Compound & Symmetry & Case & Functional & Remark & Work function [eV] & measured \\
\hline
WMo & Cmmm & (010) surface, 13.5 Å film & DFT-r2SCAN & - & 4.7 & - \\
Zr2AlN & P63/mmc & (10-10) surface, 11.3 Å film & DFT-PBE & - & 3.8 & - \\
RuNiSi4 & P4/mmm & (101) surface, 6.4 Å film & PW91 & - & 4.9 & - \\
hexagonal CoFe & P-6m2, hexagonal & (11-20)-oriented surface, thickness t = 8.6 Å & DFT (LDA) & doubtful & 4.8 & - \\
Ta2Si & I4/mcm & (101) surface, 3.9 Å film & DFT (LDA) & - & 4.4 & - \\
trigonal TiMoC & P3m1, trigonal & (11-20)-oriented surface, thickness t = 4.5 Å & DFT-PBE & - & 3.5 & - \\
CuGaO2 & R3m & sheet, 1 layer & DFT (LDA) & doubtful & 5.2 & - \\
monoclinic ordered Ta0.5Nb0.5C & C2/m, monoclinic & (100)-oriented surface, thickness t = 17.8 Å & RPBE & - & 3.3 & - \\
L12 LiAl3 & - & (311)-oriented surface, thickness t = 12.1 Å & PBE+D3(BJ) & - & 4.0 & - \\
B1 lanthanum arsenide & - & (110)-oriented surface, thickness t = 11.0 Å & DFT-PBE & - & 3.3 & - \\
tetragonal SrAuSi3 & I4mm, tetragonal & (100)-oriented surface, thickness t = 8.9 Å & DFT-r2SCAN & - & 3.8 & - \\
iron ditelluride (FeTe2) & - & slab cut parallel to the (010) plane, ~9 Å thick & DFT (LDA) & - & 4.8 & - \\
TiVSi4 & F222 & (110) surface, 8.1 Å film & DFT-PBEsol & - & 4.2 & - \\
hexagonal MoPb2 & P6222, hexagonal & (0001)-oriented surface, thickness t = 5.0 Å & DFT-PBEsol & - & 3.9 & - \\
MoNi & P4/mmm & (101) surface, 8.6 Å film & DFT-PBEsol & - & 4.9 & - \\
rock-salt hafnium nitride & - & (001)-oriented surface, thickness t = 11.3 Å & DFT-PBE & - & 2.3 & HfN (Fm-3m): work function = 3.7 eV \\
tetragonal SrRu2As2 & I4/mmm, tetragonal & (100)-oriented surface, thickness t = 8.3 Å & DFT (LDA) & - & 4.3 & - \\
eta-AuSn4 & Ccce, orthorhombic & (001)-oriented surface, thickness t = 6.7 Å & DFT-PBE & - & 4.0 & - \\
ordered CoGa0.5Al0.5 & - & slab cut parallel to the (110) plane, about 8 Å thick, with indium in place of the outermost aluminum & DFT-PBEsol & - & 4.7 & - \\
hexagonal NbCu & P63/mmc, hexagonal & (10-10)-oriented surface, thickness t = 10.3 Å & DFT-PBEsol & - & 4.8 & - \\
trigonal Ge3C & P3m1, trigonal & (11-20)-oriented surface, thickness t = 5.5 Å & optB88-vdW & - & 4.5 & - \\
orthorhombic TiFeB2 & Pmn21, orthorhombic & (100)-oriented surface, thickness t = 9.1 Å & DFT-r2SCAN & not the ground state; doubtful & 4.2 & - \\
Heusler MnCo2Sb & Fm-3m & (110) surface, 4.2 Å film & DFT-PBEsol & - & 4.4 & - \\
ZrTiSi2 & Pmn21 & (100) surface, 5.6 Å film & DFT (LDA) & - & 3.9 & - \\